First-principles data

formula & case & functional & remark & mean formation energy per adsorbate (6.5 per nm², against H2O(g) and H2(g)) [eV] & mean formation energy per adsorbate (9.7 per nm², against H2O(g) and H2(g)) [eV] & mean formation energy per adsorbate (11.3 per nm², against H2O(g) and H2(g)) [eV] & mean formation energy per adsorbate (12.9 per nm², against H2O(g) and H2(g)) [eV] \\
\hline
(112) facet of tetragonal MoSi2, Si-terminated, with adsorbed OH & slab cell with a surface area of 1.24 nm² & RPBE//rev-vdW-DF2 & not checked against measurements; the surface itself rearranges & -0.87 & -0.69 & -0.63 & -0.59 \\